Computed values

In4AsSb3 (P-4m2) by DFT-LDA (remark: doubtful: it includes the strain energy of another functional's geometry) => heat of formation -0.1 eV per atom
NbW2S4Te2 (#8) by DFT-LDA => heat of formation -0.8 eV per atom
Al3Ga5C2O8 (#1) by SevenNet-0+D3(BJ) (machine-learned potential) => heat of formation -1.7 eV per atom
LiYSeTe (#156) by PET-MAD-S 1.6 (machine-learned potential) => heat of formation -1.7 eV per atom
Ca3Al2S6 (#146) by r²SCAN => heat of formation -1.8 eV per atom
AlIn2Se2P2 (C2/m) by r²SCAN => heat of formation -0.3 eV per atom
Ta2VN3 (#38) by HSE (remark: doubtful: it includes the strain energy of another functional's geometry) => heat of formation -1.2 eV per atom
CsLi2P (#166) by PET-OMat-S (machine-learned potential) => heat of formation -0.5 eV per atom
Mg3RhAg2 (#123) by AM05 => heat of formation -0.3 eV per atom
RbGaBr3 (#12) by r²SCAN => heat of formation -1.5 eV per atom
AgHBrI (#6) by DFT-LDA (remark: doubtful: it includes the strain energy of another functional's geometry) => heat of formation -0.3 eV per atom
MoNbS2Se2 (#187) by rVV10 => heat of formation -0.9 eV per atom
Ta3FeRh2 (#123) by r²SCAN => heat of formation -0.3 eV per atom
As2CuO4 (#130) by r²SCAN (remark: not the ground state) => heat of formation -1.1 eV per atom
Fe2InB2 (#65) by HSE (remark: not the ground state) => heat of formation 0.1 eV per atom
ScZrRuRh (P4mm) by r2SCAN+rVV10 => heat of formation -0.9 eV per atom
Al2Ga2SnAs2Se (#5) by GGA-PBEsol => heat of formation -0.3 eV per atom
Fe2O3 (ferric oxide) (#167) by DFT-LDA (remark: doubtful: it includes the strain energy of another functional's geometry) => heat of formation -1.6 eV per atom [expt.: formation enthalpy = -196.5 kcal/mol (hematite, 298 K)]
In2LuAlSe6 (#146) by GGA-PBEsol => heat of formation -0.9 eV per atom
TiVMoPt (#216) by HSE (remark: doubtful: it includes the strain energy of another functional's geometry) => heat of formation -0.5 eV per atom
Cd4HgTe5 (#160) by PET-MAD-S 1.6+D3(BJ) (machine-learned potential) => heat of formation -0.5 eV per atom
Ca4TaNbP6 (C2) by GGA-PBEsol => heat of formation -0.8 eV per atom
RuRh5 (Cmmm) by r²SCAN => heat of formation 0.0 eV per atom
Ti3Co2Ir3 (P-62m) by r2SCAN+rVV10 => heat of formation -0.5 eV per atom